Computed values

Formula, Space group, System, Functional, Remark, Result, experiment
Sr6SnGeO2, Pmma, Pmma order with 67% unlike pairs, HSE06, doubtful: it includes the strain energy of another functional's geometry, energy relative to the Imm2 order 2.449 meV/atom, -
Cd5ZnS6, No. 146, -, PBEsol, -, volume 23.8 Å³/atom, -
In2GaP3, No. 44, strained +4.5% in shear between [010] and [001], r2SCAN, without LO-TO splitting, highest zone-center phonon frequency 368 cm-1, -
KSrNbTaO6, No. 216, -, PBEsol, -, volume 12.8 Å³/atom, -
Ge5Si9, No. 160, -, PBEsol, -, shear modulus (Hill average) 58.10 GPa; Young's modulus (Hill average) 141.9 GPa; elastic constant C11 170.3 GPa; elastic constant C12 47.28 GPa; elastic constant C13 37.48 GPa, -
MgY2NiAg, No. 65, -, PET-OMat-S (machine-learned potential), -, volume 22.5 Å³/atom, -
YTe2I2, -, two-dimensional (2D) nanosheet, r2SCAN, -, lowest optical phonon at the zone centre (negative if imaginary) 18.88 cm⁻¹, -
tricobalt boride (Co3B), No. 164, -, PBE, -, density 8.145 g/cm³; mean distance to the nearest neighbour 2.128 Å; lattice constant a 2.562 Å; lattice constant c 6.730 Å; mean distance from the B site to its 12 nearest neighbours 2.283 Å, Co3B (Pnma): density 8.131 g/cm³ (X-ray)
Ba3BPO7, No. 186, [0001] axis strained uniaxially by +1.5%, PBE, -, volume 16.7 Å³/atom, -
GdIr3B4, P63/m, -, PBE+U, -, net magnetic moment 0.88 μB/atom, -
GeSc2TiO6, No. 146, (0001) in-plane biaxial strain of +1%, LDA, doubtful, hole mass (harmonic mean over directions) 6.324 m_e, -
CoNi6Cu, No. 123, [001] axis strained uniaxially by -0.8%, PBEsol, -, lattice constant a 3.484 Å; lattice constant c 6.892 Å; density 9.422 g/cm³; mean distance to the nearest neighbour 2.439 Å; shortest distance from Cu to its first shell of neighbours 2.463 Å; longest distance from Cu to its first shell of neighbours 2.469 Å, -